Task: estimate the DFT (PBE) result for tetragonal hafnia.
Answer: lowest optical phonon at the zone centre (negative if imaginary) 57.09 cm⁻¹, mean electronic relative permittivity 4.925, long-wavelength refractive index (mean over directions) 2.219 and birefringence (extraordinary less ordinary index) -0.111
Experiment gives HfO2 (phase not stated) an electronic permittivity of 4 (from refractive index squared) and a refractive index of 1.95 (infrared).